Within r2SCAN meta-GGA, Y3PdAl3Si2 [P-62m] is found to have a 11 component of the elastic stiffness tensor in Voigt notation of 160 GPa, a 12 component of the elastic stiffness tensor in Voigt notation of 64.2 GPa, a 13 component of the elastic stiffness tensor in Voigt notation of 64.8 GPa, a 33 component of the elastic stiffness tensor in Voigt notation of 191 GPa and a 44 component of the elastic stiffness tensor in Voigt notation of 96.2 GPa. Within r2SCAN+rVV10, antiperovskite Ba3SnO is found to have a percentage of solar radiation absorbed by an opaque slab of 62 %, a daylight transmission at 10 nm thickness of 38 % and an average interband contribution to Im(ε) in the 800–2500 nm range of 11. NaLiCuF4 [Imma] was studied in r2SCAN+U, where its energy above the hull (EAH) equals 43 meV per atom and its ρ equals 3.60 g/cm^3. AgGeBO4 [I-4] was studied in r2SCAN meta-GGA, where its B/G ratio equals 3.06, its compressional wave velocity equals 5.96 km/s, its transverse speed of sound equals 2.85 km/s, its average elastic wave velocity vm equals 3.20 km/s, its Debye temp. equals 417 K and its theoretical minimum κL equals 1.2 W/(m K). NaAuTe [P63/mmc, No. 194] was studied in r2SCAN+rVV10, where its D(EF) with spin-orbit interaction equals 0.03 per eV per atom. Ca3Sn2Si4O14 [C2/c, No. 15] was studied in r2SCAN meta-GGA, where its energy separation between the two highest valence bands equals 0.00 eV. Within r2SCAN meta-GGA, Co4BP3 [Pm, No. 6] is found to have a 3d orbital population per Co atom (occupied states) of 7.9, a DOS-weighted average of E − EF over occupied Co 3d states of -2.54 eV, a 2p orbital population per B atom (occupied states) of 2.5, a DOS-weighted average of E − EF over occupied B 2p states of -3.97 eV, a 3p orbital population per P atom (occupied states) of 3.5 and a DOS-weighted average of E − EF over occupied P 3p states of -5.54 eV. Within r2SCAN + SOC, chalcopyrite CdSiAs2 [I-42d] is found to have a valence-band spin-orbit splitting ΔSO of 0.29 eV, a hole-band spin splitting of 10 meV, a VB spin-splitting coefficient α of 0.34 eV Å and a conduction-band spin splitting of 0.00 meV. Within HSE06 hybrid DFT, FePdPt2O6 [Cmmm] is found to have a maximum absolute local magnetic moment on Fe (atomic-sphere integration) of 3.55 μ_B. Sc12RuIn3 [P4/mmm, No. 123] was studied in r2SCAN meta-GGA, where its formation energy from the elements equals -0.30 eV per atom. Within r2SCAN+rVV10, C4H8N2O6U [C2/c, No. 15] is found to have a 44 component of the elastic stiffness tensor in Voigt notation of 12.8 GPa, a 55 component of the elastic stiffness tensor in Voigt notation of 20.2 GPa, a 66 component of the elastic stiffness tensor in Voigt notation of 5.7 GPa, a 15 component of the elastic stiffness tensor in Voigt notation of -3.1 GPa, a 25 component of the elastic stiffness tensor in Voigt notation of -5.9 GPa and a 35 component of the elastic stiffness tensor in Voigt notation of -11.8 GPa. C19H18ClNO [P-1, No. 2] was studied in r2SCAN+rVV10, where its main component Vzz of the EFG tensor at O equals 16.5 ×10²¹ V/m², its asymmetry parameter η of the O EFG tensor equals 0.96, its magnitude of e²qQ/h at the O site equals 10.2 MHz, its position of the highest-frequency peak in the oxygen NQR spectrum equals 2.73 MHz, its main component Vzz of the EFG tensor at N equals 1.80 ×10²¹ V/m² and its asymmetry parameter η of the N EFG tensor equals 0.27. Sc4Pt2ZnGa [R-3m, No. 166] was studied in r2SCAN meta-GGA, where its D(EF) with spin-orbit interaction equals 0.45 per eV per atom. CoRh2IrO8 [P2/m, No. 10] was studied in r2SCAN+U, where its 400–700 nm absorption cross section per volume of a sphere in water in the small-particle limit equals 13 μm²/μm³ and its 700–1350 nm absorption cross section per volume of a sphere in water in the small-particle limit equals 13 μm²/μm³. Ba3RhCu [P21/m] was studied in r2SCAN meta-GGA, where its 46 component of the elastic stiffness tensor in Voigt notation equals -2.6 GPa. Within r2SCAN meta-GGA, Mg4Ag2Ga5 [P2/m, No. 10] is found to have a ρλ product along the least favorable axis of 14.4 ×10⁻¹⁶ Ω m².